Relaxed structures from a DFT study of an O vacancy near the interface of amorphous Al2O3 on amorphous SiO2

They can include metastable forms and reference structures, such as a clean host or a free molecule. Learned potentials proposed many of the starting structures, and made any amorphous part.

A reaction's end (Al52H2O148Si35), relaxed in r2SCAN:
237
Lattice="11 0 0 0 11 0 0 0 24.3453" pbc="T T T"
Al 2.385 8.405 0.046
Al 5.342 0.99 0.128
Al 2.491 2.903 0.142
O 2.867 6.332 0.199
Si 7.109 7.407 0.234
O 1.042 1.938 0.37
Si 8.883 5.14 0.401
O 4.195 8.68 0.379
O 4.069 2.156 0.508
Al 5.982 4.81 0.574
O 2.403 10.285 0.604
Al 0.898 0.2 0.766
Al 10.505 2.791 0.839
O 7.634 4.338 1.132
O 9.429 1.52 1.177
O 6.052 6.537 1.17
Al 9.834 7.756 1.224
O 8.072 8.303 1.237
O 9.534 6.027 1.634
Al 3.85 9.986 1.629
O 5.138 0.188 1.74
O 1.849 7.987 1.691
O 2.626 3.695 1.77
Al 2.371 6.305 1.931
O 5.423 4.104 2.071
Al 4.161 2.943 2.181
O 10.906 3.531 2.392
O 0.622 10.845 2.51
Al 8.502 1.258 2.571
O 10.503 8.518 2.601
Al 7.397 9.085 2.827
O 7.489 10.828 2.788
O 1.173 5.527 2.945
Al 5.418 6.771 2.909
O 5.78 8.464 2.942
Al 1.25 9.17 2.881
Al 7.121 4.105 2.991
Al 10.305 5.137 2.984
O 7.077 2.265 3.095
Al 1.502 3.675 3.198
O 3.673 6.429 3.182
O 3.064 9.851 3.191
Al 5.92 0.858 3.264
O 4.41 1.988 3.635
O 8.748 4.375 3.684
Al 0.318 0.858 3.92
O 1.65 1.985 3.894
O 6.358 5.611 3.918
O 9.6 1.349 3.967
O 8.369 8.375 4.085
O 10.156 6.256 4.322
Al 10.182 7.983 4.332
O 2.747 4.062 4.439
O 0.969 8.53 4.519
Al 3.858 10.267 4.697
O 5.541 10.823 4.682
Al 3.017 5.748 4.783
Al 3.151 2.33 4.99
Al 9.123 5.182 5.345
Al 9.411 2.37 5.406
O 10.872 3.324 5.402
O 0.244 10.882 5.454
O 2.989 0.523 5.603
O 3.55 8.787 5.632
O 4.402 5.697 5.813
Al 6.215 5.934 5.752
Al 7.876 8.209 5.801
O 7.993 6.382 6.003
Al 1.86 8.312 5.98
O 8.372 3.64 6.057
O 1.986 6.574 6.139
O 7.968 10.035 6.107
Al 6.496 0.024 6.227
O 6.095 7.723 6.164
O 9.829 8.339 6.182
Al 9.688 10.42 6.439
Al 1.589 0.139 6.588
O 6.549 1.664 6.607
O 9.496 1.231 6.734
O 3.534 2.95 6.686
O 10.287 5.477 6.732
Al 4.72 8.509 6.909
Al 10.991 3.931 7.017
O 6.102 4.592 7.02
Al 7.11 3.163 7.153
Al 4.34 4.547 7.264
O 5.59 9.989 7.262
O 1.678 9.505 7.358
Al 9.807 6.911 7.619
O 1.267 1.449 7.698
O 1.56 4.231 7.678
Al 1.848 5.942 7.873
Al 2.522 2.797 8.242
O 10.117 10.476 8.183
Al 10.506 1.311 8.328
O 3.566 5.89 8.33
O 10.136 3.111 8.367
O 0.456 6.972 8.461
O 8.742 8.121 8.515
O 3.989 8.752 8.54
O 8.705 5.701 8.76
O 7.368 3.293 8.955
O 4.26 3.627 8.975
Al 2.419 9.384 9.021
Al 5.7 9.619 9.007
Al 8.921 9.715 9.223
Al 8.988 4.05 9.335
O 7.314 10.412 9.314
Al 7.73 7.002 9.422
O 5.043 0.13 9.718
O 6.215 7.939 9.652
Al 5.842 3.664 9.829
O 1.932 2.719 9.931
O 2.417 10.857 9.977
Al 3.738 5.347 10.122
O 1.767 5.459 10.133
O 10.825 1.036 10.173
Al 0.678 6.881 10.239
O 1.898 8.208 10.314
O 5.635 5.307 10.394
Al 6.661 0.663 10.51
Al 1.571 1.238 10.816
O 9.505 9.872 10.835
O 8.287 1.237 10.931
O 9.799 4.163 10.879
O 5.911 2.421 11.103
O 4.011 6.867 11.147
Al 4.021 10.833 11.116
Si 9.643 0.419 11.204
Al 1.522 3.959 11.247
O 7.784 6.765 11.158
O 10.325 7.265 11.186
Al 5.87 6.988 11.262
Si 2.934 7.985 11.63
O 3.327 4.154 11.665
O 3.699 9.323 11.883
O 5.808 10.934 11.944
O 3.076 0.977 12.079
O 0.944 2.374 12.187
O 7.601 3.997 12.207
Si 9.065 7.09 12.16
Si 9.185 4.3 12.374
Si 6.442 2.985 12.589
O 0.909 4.97 12.559
O 10.191 0.622 12.712
O 1.992 7.391 12.781
O 6.042 7.767 12.843
O 9.271 5.756 13.047
O 8.61 8.261 13.17
Si 10.785 2.015 13.306
O 5.321 3.899 13.318
Si 3.713 4.04 13.262
O 9.728 3.201 13.394
Si 6.107 0.266 13.5
O 6.857 1.719 13.512
Si 1.638 5.982 13.548
Si 3.245 1.116 13.709
Si 7.119 8.432 13.843
O 3.132 2.704 14
O 3.073 5.319 14.024
O 6.926 10.05 14.119
O 4.662 0.509 14.194
O 2.153 0.232 14.489
O 0.165 1.765 14.846
O 0.667 6.361 14.752
O 7.098 7.817 15.336
Si 1.046 0.65 15.603
O 0.231 10.376 16.106
Si 10.975 6.499 16.185
O 9.803 5.407 16.445
O 10.343 7.975 16.369
O 1.782 1.326 16.851
O 5.992 0.121 16.951
Si 6.98 7.971 16.963
H 5.239 10.513 16.955
H 5.679 1.005 17.199
Si 10.627 9.334 17.19
O 1.147 6.307 17.271
O 5.43 7.526 17.311
O 8.219 1.148 17.579
O 7.751 6.651 17.573
O 1.822 3.786 17.669
Si 8.841 5.486 17.763
O 3.173 8.439 17.946
O 9.303 9.91 17.867
Si 7.771 10.477 17.863
O 8.235 3.965 17.99
Si 1.894 2.259 18.143
Si 1.908 5.293 18.245
O 3.451 5.802 18.248
Si 4.224 7.242 18.311
O 0.635 9.03 18.413
Si 8.059 2.44 18.575
O 3.341 1.962 18.823
O 9.775 6.072 18.968
Si 2.112 9.031 19.012
O 6.543 2.178 19.181
O 0.781 1.834 19.263
O 2.51 10.542 19.352
O 7.189 10.609 19.406
O 1.151 5.257 19.691
O 9.065 2.35 19.869
O 4.676 7.355 19.879
Si 3.321 0.79 19.951
Si 6.346 0.823 20.088
O 4.815 0.341 20.203
Si 10.69 5.727 20.258
O 2.253 8.103 20.338
Si 0.829 1.439 20.856
O 9.744 4.666 21.015
Si 3.59 7.54 21.075
O 2.428 1.32 21.22
Si 9.556 3.11 21.225
O 0.081 0.087 21.305
O 10.974 6.803 21.398
O 6.696 1.163 21.596
O 0.029 2.576 21.672
O 3.334 6.188 21.91
O 4.209 8.638 22.088
O 9.94 8.983 22.107
O 8.469 2.877 22.397
Si 10.173 10.513 22.54
Si 0.003 7.858 22.605
O 8.781 0.291 22.74
Si 7.718 1.494 22.784
O 1.516 8.329 22.925
O 2.471 4.06 23.247
Si 3.408 5.36 23.296
Si 5.026 9.137 23.355
O 5.1 10.708 23.374
O 6.442 8.347 23.485
O 4.942 4.907 23.589
O 7.984 6.218 23.869
O 10.462 7.356 24.044
O 10.873 10.468 23.981
O 6.859 1.714 24.131
O 9.987 4.152 24.208

A reaction's end (Al52H2O148Si35), relaxed in r2SCAN:
237
Lattice="11 0 0 0 11 0 0 0 24.3453" pbc="T T T"
Al 5.307 1.014 0.075
Al 2.467 2.935 0.143
Al 2.405 8.458 0.056
O 2.867 6.364 0.201
Si 7.144 7.447 0.23
O 4.213 8.716 0.292
O 1.02 1.958 0.373
Si 8.912 5.193 0.421
O 4.03 2.162 0.497
Al 5.995 4.827 0.557
O 2.444 10.328 0.628
Al 0.937 0.224 0.809
Al 10.492 2.823 0.861
O 7.652 4.377 1.118
O 9.376 1.588 1.185
O 6.084 6.56 1.153
Al 9.873 7.799 1.234
O 8.107 8.345 1.23
Al 3.905 9.977 1.63
O 5.166 0.211 1.699
O 9.531 6.081 1.666
O 1.895 8.034 1.707
O 2.625 3.722 1.767
Al 2.377 6.339 1.93
O 5.431 4.114 2.048
Al 4.16 2.957 2.162
O 10.909 3.553 2.418
O 0.65 10.882 2.545
Al 8.499 1.288 2.597
O 10.53 8.552 2.619
Al 7.409 9.113 2.811
O 7.492 10.854 2.798
O 1.18 5.56 2.943
Al 5.429 6.8 2.888
O 5.776 8.504 2.879
Al 1.278 9.205 2.901
Al 7.124 4.13 2.982
Al 10.311 5.167 2.993
O 7.073 2.293 3.105
Al 1.512 3.706 3.199
O 3.687 6.454 3.177
O 3.098 9.873 3.19
Al 5.917 0.878 3.25
O 4.405 2 3.617
O 8.746 4.406 3.683
Al 0.323 0.894 3.949
O 1.655 2.019 3.902
O 6.353 5.637 3.908
O 9.598 1.364 3.984
O 8.366 8.382 4.072
O 10.168 6.274 4.34
Al 10.193 8.003 4.335
O 2.762 4.091 4.433
O 0.982 8.556 4.531
Al 3.863 10.29 4.705
O 5.543 10.843 4.676
Al 3.026 5.776 4.779
Al 3.152 2.352 4.986
Al 9.121 5.192 5.347
Al 9.4 2.368 5.433
O 10.869 3.305 5.427
O 0.242 10.904 5.471
O 2.986 0.541 5.607
O 3.551 8.803 5.63
Al 6.211 5.949 5.747
O 4.398 5.729 5.826
Al 7.876 8.221 5.788
O 7.993 6.394 6.008
Al 1.866 8.329 5.99
O 8.363 3.649 6.059
O 1.983 6.589 6.138
O 6.094 7.742 6.134
O 7.966 10.043 6.103
Al 6.495 0.034 6.225
O 9.825 8.355 6.179
Al 9.686 10.422 6.45
Al 1.592 0.152 6.6
O 6.544 1.672 6.611
O 3.521 2.97 6.678
O 10.287 5.476 6.732
O 9.477 1.228 6.757
Al 4.721 8.513 6.901
Al 10.978 3.927 7.034
O 6.092 4.602 7.012
Al 7.098 3.174 7.157
Al 4.331 4.556 7.266
O 5.589 9.993 7.259
O 1.675 9.514 7.363
Al 9.802 6.91 7.615
O 1.262 1.458 7.711
O 1.545 4.236 7.687
Al 1.827 5.948 7.861
Al 2.518 2.808 8.249
O 10.117 10.472 8.194
Al 10.5 1.31 8.343
O 3.535 5.873 8.343
O 10.121 3.108 8.38
O 0.443 6.973 8.467
O 8.753 8.117 8.522
O 3.978 8.745 8.531
O 8.704 5.694 8.755
O 7.347 3.298 8.961
O 4.244 3.604 8.968
Al 2.41 9.379 9.027
Al 5.697 9.605 9
Al 8.928 9.707 9.237
Al 8.971 4.045 9.345
O 7.312 10.382 9.326
Al 7.736 6.997 9.415
O 6.203 7.905 9.604
O 5.043 0.11 9.719
Al 5.814 3.636 9.842
O 1.917 2.735 9.935
O 2.415 10.859 9.969
Al 3.693 5.33 10.133
O 10.824 1.029 10.182
O 1.724 5.458 10.169
Al 0.643 6.884 10.252
O 1.86 8.216 10.324
O 5.59 5.279 10.398
Al 6.659 0.633 10.521
Al 1.576 1.245 10.809
O 8.285 1.222 10.925
O 9.779 4.159 10.889
O 9.508 9.862 10.852
O 5.899 2.381 11.106
O 7.753 6.739 11.147
O 3.966 6.871 11.107
Al 4.013 10.821 11.111
Si 9.644 0.412 11.214
Al 5.823 6.956 11.199
O 10.288 7.255 11.214
Al 1.496 3.963 11.274
Si 2.902 7.981 11.636
O 3.31 4.156 11.677
O 3.652 9.327 11.892
O 5.809 10.885 11.945
O 3.093 1.005 12.048
O 0.931 2.374 12.18
O 7.575 3.959 12.209
Si 9.016 7.063 12.174
Si 9.153 4.279 12.38
Si 6.432 2.928 12.6
O 0.899 4.952 12.62
O 10.187 0.621 12.724
O 1.977 7.376 12.798
O 5.943 7.748 12.755
O 9.235 5.731 13.059
O 8.506 8.194 13.209
Si 10.78 2.02 13.304
O 5.307 3.836 13.329
Si 3.705 4.028 13.272
O 9.702 3.184 13.398
Si 6.083 0.21 13.509
O 6.868 1.652 13.504
Si 1.642 5.974 13.589
Si 3.239 1.123 13.682
Si 6.985 8.345 13.818
O 3.093 2.702 13.999
O 3.09 5.319 14.038
O 4.646 0.518 14.178
O 6.82 9.949 14.155
O 2.127 0.217 14.403
O 0.19 1.803 14.839
O 0.708 6.354 14.834
O 6.816 7.575 15.236
Si 1.048 0.634 15.534
O 0.176 10.372 15.965
Si 0.006 6.518 16.26
O 10.409 8.002 16.462
H 7.418 10.93 16.468
O 9.771 5.516 16.561
O 1.785 1.208 16.828
Si 6.515 7.491 16.813
O 5.244 6.532 17.165
Si 10.691 9.415 17.172
O 1.106 6.217 17.394
O 6.2 8.98 17.361
O 7.759 6.863 17.61
Si 8.146 0.116 17.712
O 8.657 1.674 17.699
O 1.411 3.61 17.737
O 3.185 8.031 17.82
O 9.369 10.056 17.837
Si 8.84 5.723 17.879
O 8.143 4.298 18.149
Si 1.72 2.093 18.155
Si 4.109 6.759 18.277
O 0.814 9.202 18.321
H 6.269 9.169 18.302
Si 1.683 5.074 18.358
O 3.258 5.392 18.466
Si 8.163 2.817 18.738
Si 2.312 8.938 18.844
O 3.167 1.99 18.878
O 3.013 10.368 19.06
O 7.205 10.931 19.066
O 0.656 1.458 19.228
O 6.646 2.453 19.216
O 9.692 6.232 19.17
O 0.951 5.1 19.799
O 4.681 7.116 19.779
Si 3.373 0.715 19.86
Si 6.431 1.039 19.989
O 9.163 2.683 19.996
O 4.906 0.636 20.257
O 2.356 8.135 20.263
Si 10.62 5.784 20.422
Si 0.777 1.312 20.855
Si 3.665 7.507 21
O 2.348 0.933 21.13
Si 9.749 3.206 21.402
O 9.742 4.802 21.363
O 0.107 6.906 21.428
O 10.788 0.227 21.507
O 7.01 1.182 21.458
O 0.291 2.699 21.543
O 3.321 6.234 21.922
O 4.383 8.619 21.938
O 9.919 8.961 22.231
O 8.823 2.648 22.597
Si 0.083 7.914 22.666
Si 10.037 10.477 22.743
Si 7.776 1.435 22.837
O 1.581 8.464 22.912
O 8.577 0.06 23.081
O 2.478 4.091 23.249
Si 3.41 5.395 23.298
Si 5.07 9.159 23.273
O 5.133 10.736 23.293
O 6.487 8.386 23.478
O 4.949 4.948 23.58
O 8.051 6.28 23.868
O 6.758 1.841 24.02
O 10.622 7.357 24.114
O 10.842 10.431 24.128
O 10.046 4.227 24.256

A reaction's end (Al52H2O148Si35), relaxed in r2SCAN:
237
Lattice="11 0 0 0 11 0 0 0 24.3453" pbc="T T T"
Al 2.383 8.402 0.046
Al 5.338 0.99 0.126
Al 2.487 2.902 0.141
O 2.862 6.331 0.198
Si 7.108 7.406 0.234
O 1.039 1.936 0.373
Si 8.881 5.138 0.401
O 4.193 8.676 0.38
O 4.063 2.155 0.509
Al 5.98 4.808 0.571
O 2.402 10.283 0.606
Al 0.898 0.198 0.767
Al 10.502 2.788 0.84
O 7.632 4.337 1.133
O 9.428 1.518 1.181
O 6.051 6.535 1.17
Al 9.834 7.752 1.224
O 8.072 8.3 1.237
O 9.529 6.024 1.638
Al 3.849 9.985 1.627
O 5.136 0.188 1.74
O 1.848 7.985 1.693
O 2.623 3.696 1.77
Al 2.369 6.302 1.93
O 5.421 4.103 2.07
Al 4.158 2.942 2.179
O 10.905 3.53 2.393
O 0.621 10.844 2.511
Al 8.5 1.256 2.574
O 10.501 8.515 2.6
Al 7.397 9.084 2.825
O 7.487 10.826 2.79
O 1.172 5.526 2.949
Al 5.418 6.769 2.906
O 5.781 8.461 2.945
Al 1.249 9.169 2.88
Al 7.12 4.104 2.989
Al 10.303 5.135 2.985
O 7.076 2.264 3.097
Al 1.501 3.675 3.198
O 3.672 6.427 3.181
O 3.064 9.85 3.191
Al 5.918 0.857 3.263
O 4.409 1.988 3.635
O 8.746 4.371 3.688
Al 0.317 0.857 3.92
O 1.648 1.984 3.896
O 6.357 5.61 3.919
O 9.598 1.347 3.97
O 8.369 8.375 4.087
O 10.154 6.255 4.324
Al 10.181 7.983 4.33
O 2.746 4.061 4.441
O 0.967 8.531 4.519
Al 3.858 10.267 4.695
O 5.54 10.824 4.683
Al 3.016 5.748 4.779
Al 3.15 2.33 4.99
Al 9.121 5.182 5.346
Al 9.41 2.371 5.405
O 10.871 3.324 5.404
O 0.244 10.882 5.455
O 2.989 0.522 5.604
O 3.548 8.788 5.632
O 4.399 5.697 5.813
Al 6.213 5.934 5.752
Al 7.875 8.208 5.801
O 7.991 6.382 6.005
Al 1.858 8.313 5.978
O 8.372 3.64 6.061
O 1.984 6.575 6.137
O 7.966 10.034 6.11
Al 6.494 0.025 6.226
O 6.093 7.722 6.166
O 9.828 8.338 6.184
Al 9.688 10.421 6.438
Al 1.589 0.139 6.588
O 6.548 1.663 6.615
O 9.495 1.231 6.735
O 3.532 2.951 6.688
O 10.286 5.478 6.734
Al 4.717 8.509 6.908
Al 10.989 3.932 7.019
O 6.1 4.592 7.021
Al 7.109 3.163 7.154
Al 4.338 4.548 7.263
O 5.587 9.988 7.261
O 1.677 9.504 7.359
Al 9.808 6.913 7.619
O 1.268 1.448 7.701
O 1.558 4.232 7.681
Al 1.846 5.944 7.868
Al 2.521 2.798 8.242
O 10.118 10.476 8.183
Al 10.505 1.311 8.326
O 3.562 5.892 8.33
O 10.137 3.11 8.369
O 0.456 6.971 8.464
O 8.742 8.121 8.517
O 3.988 8.752 8.542
O 8.706 5.701 8.764
O 7.37 3.294 8.957
O 4.26 3.632 8.976
Al 2.417 9.381 9.021
Al 5.699 9.619 9.004
Al 8.92 9.716 9.22
Al 8.991 4.05 9.338
O 7.313 10.415 9.306
Al 7.731 7.003 9.425
O 5.041 0.132 9.714
O 6.216 7.942 9.655
Al 5.842 3.668 9.826
O 1.936 2.717 9.933
O 2.417 10.854 9.984
Al 3.737 5.348 10.122
O 1.769 5.458 10.141
O 10.826 1.035 10.173
Al 0.679 6.879 10.242
O 1.898 8.207 10.318
O 5.638 5.31 10.394
Al 6.662 0.668 10.495
Al 1.571 1.237 10.816
O 9.499 9.873 10.834
O 8.286 1.24 10.926
O 9.811 4.164 10.879
O 5.913 2.422 11.1
O 4.012 6.866 11.148
Al 4.016 10.829 11.109
Si 9.642 0.42 11.201
O 7.784 6.769 11.161
O 10.326 7.268 11.191
Al 1.526 3.957 11.251
Al 5.87 6.991 11.262
Si 2.934 7.983 11.633
O 3.332 4.151 11.668
O 3.701 9.322 11.885
O 5.817 10.926 11.931
O 3.093 0.974 12.088
O 0.952 2.367 12.19
O 7.612 3.995 12.2
Si 9.066 7.092 12.163
Si 9.196 4.301 12.375
Si 6.449 2.989 12.581
O 0.913 4.963 12.567
O 10.187 0.623 12.71
O 1.994 7.387 12.785
O 6.04 7.772 12.843
O 9.273 5.757 13.049
O 8.607 8.261 13.176
Si 10.79 2.011 13.307
O 5.331 3.901 13.316
Si 3.722 4.04 13.264
O 9.735 3.199 13.395
Si 6.119 0.264 13.477
O 6.864 1.718 13.503
Si 1.641 5.978 13.555
Si 3.259 1.114 13.717
Si 7.117 8.427 13.85
O 3.153 2.701 14.007
O 3.079 5.316 14.026
O 6.918 10.051 14.133
O 4.686 0.506 14.208
O 2.173 0.229 14.501
O 0.176 1.755 14.842
O 0.67 6.356 14.759
O 7.085 7.818 15.341
Si 1.056 0.644 15.608
O 0.237 10.367 16.097
Si 10.972 6.496 16.191
O 9.796 5.407 16.445
O 10.34 7.973 16.367
H 5.463 10.591 16.351
H 5.914 1.041 16.732
O 1.78 1.324 16.858
O 5.937 0.115 17.009
Si 6.964 7.965 16.974
Si 10.621 9.336 17.185
O 1.138 6.303 17.28
O 5.419 7.5 17.309
O 8.187 1.159 17.569
O 7.75 6.653 17.577
O 1.788 3.78 17.67
Si 8.836 5.484 17.765
O 9.289 9.922 17.839
O 3.142 8.403 17.935
Si 7.752 10.476 17.854
O 8.223 3.966 17.987
Si 1.878 2.255 18.154
Si 1.899 5.283 18.25
O 3.445 5.778 18.246
Si 4.208 7.227 18.307
O 0.619 9.038 18.417
Si 8.046 2.444 18.582
O 3.319 1.984 18.847
O 9.771 6.061 18.973
Si 2.104 9.029 19.003
O 6.544 2.195 19.211
O 0.761 1.814 19.264
O 2.516 10.54 19.323
O 7.174 10.612 19.392
O 1.15 5.255 19.699
Si 3.313 0.786 19.944
O 9.073 2.353 19.86
O 4.66 7.349 19.874
Si 6.332 0.823 20.082
O 4.803 0.35 20.226
Si 10.688 5.722 20.263
O 2.244 8.116 20.341
Si 0.815 1.418 20.856
O 9.749 4.661 21.028
Si 3.579 7.543 21.072
O 2.41 1.29 21.221
Si 9.555 3.103 21.224
O 0.059 0.07 21.307
O 10.969 6.806 21.396
O 6.704 1.132 21.594
O 0.022 2.56 21.676
O 3.324 6.191 21.91
O 4.207 8.634 22.088
O 9.921 8.973 22.128
O 8.461 2.871 22.39
Si 10.998 7.852 22.61
Si 10.163 10.503 22.552
O 8.78 0.289 22.769
Si 7.713 1.488 22.782
O 1.51 8.329 22.927
O 2.467 4.06 23.248
Si 3.402 5.361 23.293
Si 5.023 9.134 23.354
O 5.093 10.705 23.379
O 6.441 8.347 23.486
O 4.937 4.909 23.589
O 7.982 6.217 23.869
O 10.467 7.338 24.05
O 10.873 10.457 23.989
O 6.85 1.72 24.127
O 9.983 4.149 24.209

A reaction's end (Al52H2O148Si35), relaxed in r2SCAN:
237
Lattice="11 0 0 0 11 0 0 0 24.3453" pbc="T T T"
Al 2.396 8.461 0.048
Al 5.329 1.027 0.081
Al 2.471 2.935 0.136
O 2.866 6.381 0.201
Si 7.135 7.464 0.235
O 4.197 8.753 0.289
O 1.015 1.972 0.357
Si 8.906 5.212 0.423
O 4.045 2.175 0.485
Al 5.99 4.846 0.564
O 2.397 10.343 0.609
Al 0.883 0.237 0.782
Al 10.49 2.838 0.849
O 7.648 4.391 1.118
O 9.399 1.581 1.181
O 6.077 6.576 1.159
Al 9.865 7.812 1.232
O 8.102 8.359 1.234
Al 3.858 10.026 1.605
O 5.152 0.22 1.699
O 9.525 6.097 1.669
O 1.892 8.048 1.704
O 2.625 3.715 1.763
Al 2.377 6.357 1.932
O 5.428 4.127 2.051
Al 4.163 2.962 2.156
O 10.906 3.559 2.412
O 0.625 10.893 2.527
Al 8.496 1.294 2.584
O 10.527 8.561 2.614
Al 7.41 9.12 2.82
O 7.488 10.862 2.79
O 1.179 5.565 2.931
Al 5.43 6.805 2.899
O 5.79 8.499 2.917
Al 1.267 9.222 2.891
Al 7.123 4.136 2.983
Al 10.313 5.175 2.986
O 7.072 2.3 3.097
Al 5.916 0.884 3.246
Al 1.512 3.709 3.189
O 3.685 6.461 3.179
O 3.083 9.898 3.177
O 4.405 2.008 3.613
O 8.747 4.413 3.679
Al 0.314 0.903 3.938
O 1.652 2.021 3.894
O 6.354 5.636 3.914
O 9.588 1.37 3.979
O 8.377 8.391 4.075
O 10.173 6.279 4.338
Al 10.197 8.008 4.332
O 2.756 4.095 4.429
O 0.983 8.565 4.522
Al 3.862 10.297 4.691
O 5.543 10.851 4.672
Al 3.029 5.778 4.777
Al 3.148 2.356 4.979
Al 9.124 5.195 5.342
Al 9.397 2.369 5.43
O 10.868 3.3 5.425
O 0.238 10.91 5.461
O 2.986 0.545 5.599
O 3.554 8.809 5.616
O 4.4 5.729 5.825
Al 6.215 5.95 5.75
Al 7.879 8.223 5.788
O 7.998 6.397 6.008
Al 1.869 8.335 5.978
O 8.363 3.653 6.056
O 1.985 6.595 6.13
O 6.097 7.742 6.138
O 7.965 10.045 6.103
Al 6.494 0.037 6.221
O 9.831 8.357 6.179
Al 9.687 10.424 6.446
Al 1.59 0.156 6.589
O 6.545 1.675 6.61
O 3.521 2.972 6.673
O 10.292 5.476 6.727
O 9.475 1.229 6.756
Al 4.72 8.519 6.89
Al 10.978 3.925 7.031
O 6.094 4.606 7.016
Al 7.1 3.176 7.156
Al 4.332 4.555 7.264
O 5.587 9.997 7.255
O 1.676 9.517 7.353
Al 9.805 6.911 7.608
O 1.262 1.458 7.706
O 1.544 4.236 7.683
Al 1.827 5.949 7.848
Al 2.517 2.808 8.244
O 10.12 10.472 8.19
Al 10.501 1.309 8.339
O 3.532 5.868 8.34
O 10.122 3.107 8.378
O 0.446 6.971 8.462
O 8.756 8.116 8.519
O 3.978 8.743 8.521
O 8.707 5.691 8.748
O 7.348 3.296 8.961
O 4.245 3.6 8.965
Al 2.408 9.376 9.017
Al 5.699 9.601 8.993
Al 8.932 9.705 9.232
Al 8.971 4.044 9.342
O 7.314 10.376 9.323
Al 7.737 6.994 9.407
O 6.203 7.899 9.597
O 5.046 0.102 9.719
Al 5.814 3.628 9.841
O 1.918 2.732 9.93
O 2.416 10.854 9.964
Al 3.691 5.324 10.128
O 10.825 1.027 10.178
O 1.725 5.454 10.173
Al 0.645 6.88 10.246
O 1.86 8.213 10.318
O 5.589 5.271 10.396
Al 6.661 0.625 10.52
Al 1.577 1.242 10.802
O 9.513 9.859 10.847
O 8.286 1.215 10.926
O 9.777 4.158 10.887
O 5.901 2.371 11.105
O 7.754 6.735 11.139
O 3.967 6.868 11.098
Al 4.011 10.812 11.106
Si 9.647 0.408 11.211
Al 5.822 6.949 11.189
O 10.29 7.251 11.209
Al 1.497 3.959 11.273
Si 2.902 7.975 11.629
O 3.312 4.149 11.675
O 3.65 9.322 11.893
O 5.815 10.87 11.945
O 3.099 1.001 12.042
O 0.934 2.369 12.175
O 7.575 3.95 12.211
Si 9.016 7.059 12.166
Si 9.152 4.276 12.378
Si 6.434 2.917 12.6
O 0.9 4.942 12.623
O 10.189 0.617 12.721
O 5.94 7.742 12.745
O 1.979 7.367 12.791
O 9.232 5.729 13.055
O 8.504 8.194 13.198
Si 10.782 2.018 13.3
O 5.309 3.824 13.329
Si 3.707 4.019 13.27
O 9.704 3.181 13.394
Si 6.081 0.196 13.509
O 6.865 1.637 13.505
Si 1.647 5.967 13.586
Si 3.238 1.114 13.677
Si 6.984 8.328 13.811
O 3.095 2.692 13.997
O 3.095 5.311 14.034
O 4.642 0.501 14.18
O 6.799 9.929 14.174
O 2.121 0.207 14.391
O 0.195 1.806 14.834
O 0.719 6.354 14.833
O 6.819 7.533 15.217
Si 1.052 0.637 15.529
O 0.178 10.387 15.979
Si 0.023 6.525 16.261
O 10.421 8.008 16.452
O 9.797 5.517 16.568
H 7.339 10.911 16.648
O 1.82 1.22 16.801
Si 6.527 7.458 16.801
H 5.486 9.415 17.116
O 5.262 6.494 17.161
Si 10.703 9.414 17.178
O 1.13 6.236 17.394
O 6.231 8.914 17.453
O 7.785 6.869 17.594
O 8.683 1.66 17.713
O 1.431 3.621 17.712
Si 8.162 0.102 17.834
O 3.248 8.036 17.816
Si 8.86 5.726 17.882
O 9.389 10.04 17.865
Si 1.741 2.104 18.13
O 8.172 4.297 18.149
Si 1.697 5.08 18.35
Si 4.145 6.743 18.291
O 0.846 9.184 18.303
O 3.271 5.39 18.467
Si 8.167 2.811 18.733
Si 2.345 8.937 18.828
O 3.183 1.998 18.861
O 3.038 10.377 19.005
O 0.666 1.466 19.189
O 6.633 2.464 19.174
O 9.703 6.238 19.176
O 7.342 10.988 19.257
Si 3.393 0.712 19.832
O 0.958 5.093 19.787
O 4.698 7.083 19.797
Si 6.442 1.097 20.04
O 9.13 2.666 20.024
O 4.924 0.621 20.226
O 2.384 8.146 20.25
Si 10.633 5.777 20.423
Si 0.784 1.301 20.814
Si 3.683 7.51 21.001
O 2.352 0.909 21.092
O 10.782 0.214 21.442
Si 9.765 3.191 21.407
O 9.757 4.787 21.359
O 0.13 6.885 21.439
O 6.88 1.418 21.535
O 0.31 2.686 21.514
O 3.316 6.247 21.929
O 4.385 8.63 21.941
O 9.919 8.951 22.19
O 8.889 2.627 22.639
Si 0.082 7.918 22.656
Si 10.01 10.478 22.673
O 8.524 0.043 22.94
Si 7.775 1.469 22.858
O 1.575 8.48 22.904
O 2.476 4.103 23.252
Si 3.407 5.405 23.3
Si 5.066 9.182 23.272
O 5.138 10.76 23.289
O 6.478 8.405 23.489
O 4.946 4.96 23.584
O 8.043 6.297 23.872
O 6.819 1.819 24.11
O 10.614 7.382 24.11
O 10.789 10.474 24.075
O 10.046 4.253 24.261
